Crystal, Method, Remark, ΔE_ads from the free atom (negative = exothermic) [eV]
single Rh adatom on a 1-ML pseudomorphic Rh film on Ru(0001), GGA-PBEsol, the same calculation in r2SCAN+rVV10 missed its lab check on metal adatoms; the added element's arrangement is assumed, -4.969